* Sr₃SnS₄ (space group Pmmm): r2SCAN+rVV10 shifted to the HSE06 gap refractive index for 589 nm light polarised parallel to the a-axis 2.61, refractive index nb at 589 nm 4.36, RI at 589 nm (along c) 2.60
* RbPbCrF6 (space group P3): r2SCAN+U saturation magnetic polarisation Js 0.25 T
* YAgCdF₆ (space group P4₂nm): r2SCAN formation energy relative to the convex hull 99 meV per atom, cohesive energy of the solid 4.47 eV/atom, density 4.76 g/cm^3
* BeZnSn₂As₄ (space group I4̄2m): r2SCAN Zn quadrupolar coupling magnitude 6.22 MHz, frequency of the uppermost Zn NQR line 1.87 MHz, Vzz(Sn) -1.92 ×10²¹ V/m², (Vxx − Vyy)/Vzz at the Sn site 0.00, Vzz(As) -17.7 ×10²¹ V/m², (Vxx − Vyy)/Vzz at the As site 0.51